First-principles data

formula, case, theory, remark, result
amorphous In-Zn-O with In:Zn = 5:1, "O atom (bonded to 4 In at 2.17 to 2.40 Å), quenched sample no. 3, free of defects", HSE06 on r2SCAN geometries, such values missed their lab check; a learned potential made the glass, ¹⁷O NMR quadrupolar coupling parameter C_Q 3.41 MHz
amorphous In-Zn-O with In:Zn = 1:2, "O atom (bonded to 4 Zn; to 1 In and 3 Zn without the defect; 3.13 Å from the defect) at an O vacancy (charge +2; the missing O was bonded to 2 In and 2 Zn; nearest metals In at 2.4 Å, Zn at 2.5 Å, Zn at 2.7 Å, In at 2.8 Å and Zn at 2.9 Å)", r2SCAN, such values missed their lab check; a learned potential made the glass; includes a lasting rearrangement of the glass, ¹⁷O NMR quadrupolar coupling parameter C_Q 5.20 MHz; ηQ 0.46